Compound & Functional & Remark & Thermochemical threshold energy at 0 K [eV] \\
\hline
the gas-phase dissociative ionization e⁻ + Sn(allyl) → Sn + allyl⁺ + 2 e⁻ & CCSD(T)//ωB97X-D3(BJ) & not checked against measurements; an atom's spin-orbit lowering may be too small & 10.13 \\
the gas-phase dissociative ionization e⁻ + LaH(OMe)2 → La(OMe)2⁺ + H + 2 e⁻ & PBE0-D3(BJ)//ωB97X-D3(BJ) & not checked against measurements & 7.46 \\
electron-induced heterolytic cleavage IrFCl₂ → IrCl₂⁺ + F⁻ in the gas phase & ωB97M-V//ωB97X-D3(BJ) & not checked against measurements & 9.87 \\
the gas-phase ion-pair formation e⁻ + Al(tBu)Cl2 → AlCl2⁻ + tBu⁺ + e⁻ & PBE0-D3(BJ)//ωB97X-D3(BJ) & not checked against measurements & 7.32 \\
gas-phase dissociative ionization e⁻ + Ta(NtBu)(NMe2)3 → Ta(NtBu)(NMe2)2 + NMe2⁺ + 2 e⁻ & B2GP-PLYP-D3(BJ)//ωB97X-D3(BJ) & not checked against measurements; a ground state's spin is unsure; the ion is taken intact, though it has a lower isomer & 12.93 \\
gas-phase electron-impact dissociative ionization TeBr + e⁻ → Br⁺ + Te + 2e⁻ & B2GP-PLYP-D3(BJ)//ωB97X-D3(BJ) & not checked against measurements & 13.85 \\
gas-phase dissociative ionization e⁻ + Mo(NMe2)3 → Mo(NMe2)2⁺ + NMe2 + 2 e⁻ & PBE0-D3(BJ)//ωB97X-D3(BJ) & not checked against measurements & 8.85 \\
the gas-phase ion-pair formation e⁻ + V(OH)4 → V(OH)3⁺ + OH⁻ + e⁻ & r2SCAN-D4//ωB97X-D3(BJ) & not checked against measurements & 9.82 \\